Computed values

SnH2⁻ formation through loss of neutral NH3 in DEA to gaseous SnH2(NH3) by PBE0-D3(BJ)//ωB97X-D3(BJ) (remark: not checked against measurements) → thermochemical threshold at 0 K -0.39 eV
amorphous HfO2 surface with an OH density of 6.7 nm⁻², reaction O-H* + Hf(NMe2)4 → O-Hf(NMe2)3* + HNMe2 (Hf(NMe2)4 = tetrakis(dimethylamido)hafnium) at a full inhibitor layer of pivalic acid (bound by tBuCOOH + OH* → C5H9O2* + H2O; 3.3 per nm²), 1.19 nm² cell by rev-vdW-DF2//r²SCAN+rVV10 (remark: not checked against measurements; a surface atom is drawn up, over an unknown barrier; one patch of a glass that a learned potential made) → reaction energy to the adsorbed products, relative to the separated reactants 1.05 eV, energy of the separated products relative to the separated reactants 1.06 eV
the gas-phase dissociative electron attachment e⁻ + MoCl3(NH2) → MoCl3 + NH2⁻ by CCSD(T)//ωB97X-D3(BJ) (remark: not checked against measurements) → thermochemical threshold at 0 K 2.35 eV
layer of SiH3 adsorbates on the mixed Sc–Si termination of ScSi(010) (axis convention c < a < b), 1.16 nm² cell by RPBE//rev-vdW-DF2 (remark: not checked against measurements) → average formation energy per adsorbate with respect to SiH4 and H2 gases, 6.0 adsorbates/nm² -0.18 eV, average formation energy per adsorbate with respect to SiH4 and H2 gases, 6.9 adsorbates/nm² 0.02 eV, average formation energy per adsorbate with respect to SiH4 and H2 gases, 7.7 adsorbates/nm² 0.10 eV
S + Se system (two neutral atoms in free space), lowest electronic state found by scalar-relativistic r²SCAN → HOMO eigenvalue at an interatomic distance of 1.8 Å -5.47 eV, HOMO eigenvalue at an interatomic distance of 2 Å -5.99 eV
RuAl (space group No. 221), in tension along [221], other stresses relaxed by r²SCAN (remark: run without spin, though a magnetic state lies lower at the highest stress; past the first instability in r2SCAN) → E_strain at tensile strain ε = 15% 195.0 meV/atom, E_strain at tensile strain ε = 17.5% 246.0 meV/atom, E_strain at tensile strain ε = 20% 297.1 meV/atom, E_strain at tensile strain ε = 22.5% 347.0 meV/atom
gas-phase reaction MnCp(CO)2(PMe3) → MnCp(CO)(PMe3) + CO by r²SCAN-D4//PBE0-D3(BJ) (remark: this method missed its lab check) → reaction enthalpy for bond cleavage at 298 K 243.4 kJ/mol
dissociation of adsorbed CCN into adsorbed C2 and N on Rh(211) by r²SCAN+rVV10//rev-vdW-DF2 (remark: not checked against measurements; the slab's lower magnetic state isn't used) → ΔE of reaction with adsorbates at infinite separation -0.71 eV